Within r2SCAN+rVV10, Na3SbSe3 [P213] is found to have a phonon contribution to the Helmholtz free energy (T = 50 K) of 22 meV/atom, a phonon contribution to the Helmholtz free energy (T = 100 K) of 16 meV/atom, a phonon contribution to the Helmholtz free energy (T = 200 K) of -10 meV/atom, a phonon contribution to the Helmholtz free energy (T = 298 K) of -48 meV/atom, a phonon contribution to the Helmholtz free energy (T = 600 K) of -207 meV/atom and a phonon contribution to the Helmholtz free energy (T = 1000 K) of -478 meV/atom.

VW4Se10 [R3m] was studied in r2SCAN+rVV10, where its phonon contribution to the Helmholtz free energy (T = 50 K) equals 35 meV/atom, its phonon contribution to the Helmholtz free energy (T = 100 K) equals 32 meV/atom, its phonon contribution to the Helmholtz free energy (T = 200 K) equals 16 meV/atom, its phonon contribution to the Helmholtz free energy (T = 298 K) equals -11 meV/atom, its phonon contribution to the Helmholtz free energy (T = 600 K) equals -135 meV/atom and its phonon contribution to the Helmholtz free energy (T = 1000 K) equals -359 meV/atom.

Ba2CaAl2As4 [C2/m] was studied in r2SCAN+rVV10, where its phonon contribution to the Helmholtz free energy (T = 50 K) equals 30 meV/atom, its phonon contribution to the Helmholtz free energy (T = 100 K) equals 25 meV/atom, its phonon contribution to the Helmholtz free energy (T = 200 K) equals 4 meV/atom, its phonon contribution to the Helmholtz free energy (T = 298 K) equals -28 meV/atom, its phonon contribution to the Helmholtz free energy (T = 600 K) equals -169 meV/atom and its phonon contribution to the Helmholtz free energy (T = 1000 K) equals -414 meV/atom.

olivine iron germanium sulfide was studied in DFT-r2SCAN, where its phonon contribution to the Helmholtz free energy (T = 50 K) equals 39 meV/atom, its phonon contribution to the Helmholtz free energy (T = 100 K) equals 36 meV/atom, its phonon contribution to the Helmholtz free energy (T = 200 K) equals 21 meV/atom, its phonon contribution to the Helmholtz free energy (T = 298 K) equals -5 meV/atom, its phonon contribution to the Helmholtz free energy (T = 600 K) equals -124 meV/atom and its phonon contribution to the Helmholtz free energy (T = 1000 K) equals -341 meV/atom.

Within DFT-r2SCAN, LaMoN3 [R3c] is found to have a phonon contribution to the Helmholtz free energy (T = 50 K) of 66 meV/atom, a phonon contribution to the Helmholtz free energy (T = 100 K) of 64 meV/atom, a phonon contribution to the Helmholtz free energy (T = 200 K) of 53 meV/atom, a phonon contribution to the Helmholtz free energy (T = 298 K) of 34 meV/atom, a phonon contribution to the Helmholtz free energy (T = 600 K) of -58 meV/atom and a phonon contribution to the Helmholtz free energy (T = 1000 K) of -236 meV/atom.

Within DFT-r2SCAN, Cs2CaF4 [I4/mmm] is found to have a phonon contribution to the Helmholtz free energy (T = 50 K) of 30 meV/atom, a phonon contribution to the Helmholtz free energy (T = 100 K) of 25 meV/atom, a phonon contribution to the Helmholtz free energy (T = 200 K) of 2 meV/atom, a phonon contribution to the Helmholtz free energy (T = 298 K) of -31 meV/atom, a phonon contribution to the Helmholtz free energy (T = 600 K) of -176 meV/atom and a phonon contribution to the Helmholtz free energy (T = 1000 K) of -427 meV/atom.

Ag2Ru2O7 [C2/m] was studied in DFT-r2SCAN, where its phonon contribution to the Helmholtz free energy (T = 50 K) equals 59 meV/atom, its phonon contribution to the Helmholtz free energy (T = 100 K) equals 56 meV/atom, its phonon contribution to the Helmholtz free energy (T = 200 K) equals 41 meV/atom, its phonon contribution to the Helmholtz free energy (T = 298 K) equals 18 meV/atom, its phonon contribution to the Helmholtz free energy (T = 600 K) equals -90 meV/atom and its phonon contribution to the Helmholtz free energy (T = 1000 K) equals -288 meV/atom.

BP (boron phosphide) [R-3m] was studied in DFT-r2SCAN, where its phonon contribution to the Helmholtz free energy (T = 50 K) equals 101 meV/atom, its phonon contribution to the Helmholtz free energy (T = 100 K) equals 100 meV/atom, its phonon contribution to the Helmholtz free energy (T = 200 K) equals 97 meV/atom, its phonon contribution to the Helmholtz free energy (T = 298 K) equals 90 meV/atom, its phonon contribution to the Helmholtz free energy (T = 600 K) equals 37 meV/atom and its phonon contribution to the Helmholtz free energy (T = 1000 K) equals -83 meV/atom.

Within r2SCAN+U, Li2VSiO5 [P4/nmm] is found to have a phonon contribution to the Helmholtz free energy (T = 50 K) of 84 meV/atom, a phonon contribution to the Helmholtz free energy (T = 100 K) of 83 meV/atom, a phonon contribution to the Helmholtz free energy (T = 200 K) of 76 meV/atom, a phonon contribution to the Helmholtz free energy (T = 298 K) of 64 meV/atom, a phonon contribution to the Helmholtz free energy (T = 600 K) of -8 meV/atom and a phonon contribution to the Helmholtz free energy (T = 1000 K) of -156 meV/atom.

Al4GeS7 [Pmn21] was studied in DFT-r2SCAN, where its phonon contribution to the Helmholtz free energy (T = 50 K) equals 48 meV/atom, its phonon contribution to the Helmholtz free energy (T = 100 K) equals 45 meV/atom, its phonon contribution to the Helmholtz free energy (T = 200 K) equals 30 meV/atom, its phonon contribution to the Helmholtz free energy (T = 298 K) equals 6 meV/atom, its phonon contribution to the Helmholtz free energy (T = 600 K) equals -106 meV/atom and its phonon contribution to the Helmholtz free energy (T = 1000 K) equals -312 meV/atom.

RbCrUO6(OH)·H2O [P21/c] was studied in DFT-r2SCAN, where its phonon contribution to the Helmholtz free energy (T = 50 K) equals 117 meV/atom, its phonon contribution to the Helmholtz free energy (T = 100 K) equals 114 meV/atom, its phonon contribution to the Helmholtz free energy (T = 200 K) equals 101 meV/atom, its phonon contribution to the Helmholtz free energy (T = 298 K) equals 82 meV/atom, its phonon contribution to the Helmholtz free energy (T = 600 K) equals -10 meV/atom and its phonon contribution to the Helmholtz free energy (T = 1000 K) equals -181 meV/atom.

Ba2Ni7F18 [P-1] was studied in r2SCAN+U, where its phonon contribution to the Helmholtz free energy (T = 50 K) equals 50 meV/atom, its phonon contribution to the Helmholtz free energy (T = 100 K) equals 48 meV/atom, its phonon contribution to the Helmholtz free energy (T = 200 K) equals 37 meV/atom, its phonon contribution to the Helmholtz free energy (T = 298 K) equals 16 meV/atom, its phonon contribution to the Helmholtz free energy (T = 600 K) equals -86 meV/atom and its phonon contribution to the Helmholtz free energy (T = 1000 K) equals -278 meV/atom.

Ta2Pd3S8 [Pbam] was studied in DFT-r2SCAN, where its phonon contribution to the Helmholtz free energy (T = 50 K) equals 44 meV/atom, its phonon contribution to the Helmholtz free energy (T = 100 K) equals 41 meV/atom, its phonon contribution to the Helmholtz free energy (T = 200 K) equals 27 meV/atom, its phonon contribution to the Helmholtz free energy (T = 298 K) equals 4 meV/atom, its phonon contribution to the Helmholtz free energy (T = 600 K) equals -108 meV/atom and its phonon contribution to the Helmholtz free energy (T = 1000 K) equals -314 meV/atom.

Within DFT-r2SCAN, Ba3MgPt2O9 [P63/mmc] is found to have a phonon contribution to the Helmholtz free energy (T = 50 K) of 55 meV/atom, a phonon contribution to the Helmholtz free energy (T = 100 K) of 52 meV/atom, a phonon contribution to the Helmholtz free energy (T = 200 K) of 39 meV/atom, a phonon contribution to the Helmholtz free energy (T = 298 K) of 18 meV/atom, a phonon contribution to the Helmholtz free energy (T = 600 K) of -86 meV/atom and a phonon contribution to the Helmholtz free energy (T = 1000 K) of -280 meV/atom.

Within r2SCAN+rVV10, TaS2 (tantalum disulfide) [R-3m] is found to have a phonon contribution to the Helmholtz free energy (T = 50 K) of 43 meV/atom, a phonon contribution to the Helmholtz free energy (T = 100 K) of 40 meV/atom, a phonon contribution to the Helmholtz free energy (T = 200 K) of 26 meV/atom, a phonon contribution to the Helmholtz free energy (T = 298 K) of 3 meV/atom, a phonon contribution to the Helmholtz free energy (T = 600 K) of -111 meV/atom and a phonon contribution to the Helmholtz free energy (T = 1000 K) of -319 meV/atom.

Mo2C (dimolybdenum carbide) [Pbcn] was studied in DFT-r2SCAN, where its phonon contribution to the Helmholtz free energy (T = 50 K) equals 62 meV/atom, its phonon contribution to the Helmholtz free energy (T = 100 K) equals 60 meV/atom, its phonon contribution to the Helmholtz free energy (T = 200 K) equals 49 meV/atom, its phonon contribution to the Helmholtz free energy (T = 298 K) equals 31 meV/atom, its phonon contribution to the Helmholtz free energy (T = 600 K) equals -63 meV/atom and its phonon contribution to the Helmholtz free energy (T = 1000 K) equals -243 meV/atom.